{"formula": "thortveitite-type lutetium pyrosilicate", "case": "(111) facet, terminated by O over LuO, from the bulk band edges", "xc": "HSE06", "electron affinity (EA) [eV]": 1.05}
{"formula": "CuCdAlS3", "sg": "Cm", "case": "(010) facet, terminated by CuCdAlS3 over CuCdAlS3, from the bulk band edges", "xc": "r2SCAN", "electron affinity (EA) [eV]": 3.99}
{"formula": "rhombohedral lanthanum aluminate", "case": "diffusion of interstitial Ag, singly positive", "xc": "HSE06", "remark": "this method missed its lab check", "energy barrier for migration in three dimensions [eV]": 1.18}
{"formula": "ordered BeSiAs1.5P0.5", "sg": "C2", "case": "substitutional C on the P site (C_P), in the growth regime where the defect forms most readily", "xc": "r2SCAN with HSE06 band edges", "formation energy (E_F = E_g/2) [eV]": 1.46}
{"formula": "antiperovskite Sr3SnO", "sg": "Pm-3m", "case": "native Sn interstitial (Sn_i)", "xc": "r2SCAN+rVV10 with HSE06 band edges", "remark": "further charges may be stable", "unpaired electron count at charge -1": 1, "unpaired electron count at charge -2": 0.00}
{"formula": "Li4UO5", "sg": "I4/m", "case": "substitutional Cl on the O site (Cl_O), 8h position, fractional coordinates 0.09, 0.71, 0, optimal growth conditions for forming this defect", "xc": "r2SCAN with HSE06 band edges", "formation energy (E_F = E_g/2) [eV]": 1.19}
{"formula": "ZnRh2Se4", "sg": "Fd-3m", "case": "substitutional Al on the Zn site (Al_Zn)", "xc": "r2SCAN with HSE06 band edges", "unpaired electron count at charge +1": 0.00, "unpaired electron count at charge 0": 1}
{"formula": "L21 Co2FeGe", "case": "(100) facet, terminated by a half layer of FeGe over 2 Co", "xc": "r2SCAN", "displacement of surface iron atoms away from the middle of the slab [Å]": -0.18, "displacement of surface germanium atoms away from the middle of the slab [Å]": -0.14}
{"formula": "Eu2Cu(SO4)2(TeO3)2", "sg": "P-1", "case": "(001) facet, terminated by Eu over O", "xc": "r2SCAN", "half the trace of the surface stress tensor (tensile positive) [N/m]": 0.5}
{"formula": "Co2B (dicobalt boride)", "sg": "I4/mcm", "case": "dilute substitutional F on the B site (F_B)", "xc": "r2SCAN", "dissolution energy at saturation [eV]": 5.47, "solute misfit volume [Å³ per solute atom]": 6.5, "μ_solute [μ_B]": 0.1}
{"formula": "SrSc2S4", "sg": "Pnma", "case": "interstitial S, in the growth that favours it most", "xc": "r2SCAN with HSE06 band edges", "remark": "further charges may be stable", "E_f(q = 0, E_F = E_VBM) [eV]": 1.45, "E_f(q = -1, E_F = E_VBM) [eV]": 3.73, "E_f(q = -2, E_F = E_VBM) [eV]": 5.57}
{"formula": "mullite-type YMn2O5", "case": "(010) facet, terminated by 2 O over Y", "xc": "r2SCAN+U", "energy of the lowest unoccupied surface state below the CBM [eV]": 1.18, "half the trace of the surface stress tensor (tensile positive) [N/m]": -2.2}